DFT results

According to r²SCAN+rVV10, a vacuum-separated Hf0.5Zr0.5O2 (-111) slab containing 6 cation layers and constructed from the monoclinic structure (space group P21/c) (Hf and Zr in alternate planes, bare, doped with 1 Be for Hf and 1 O vacancy per 44 Å² cell, dopants in the middle layers) (remark: not checked against measurements) has a mean CN_eff(Be) of 3.0, an average nearest-neighbor bond length of Be of 1.562 Å, an avg. Be partial charge (Bader) of 1.73 e, a shortest Be–vacancy distance d(Be–V_O) of 2.67 Å and an average bond vector change in regions remote from the dopants of 0.02 Å.